Calculated properties

## α-cristobalite SiO2(101) with 4.9 single silanols per nm², band of the O-H stretch of OH bonded to Hf (the highest in wavenumber of 3 such; one mode per cell) at the reacting site before the step Hf-O-H* + Ti(OMe)4 → Hf-O-Ti(OMe)3* + MeOH (earlier: HfCl4 binds at O-H and loses Cl as HCl, then H2O replaces the grafted group's Cl with OH, releasing HCl (three times)), 1.6 nm² cell
rev-vdW-DF2 results
mean length of the bonds involved in the stretch: 0.964 Å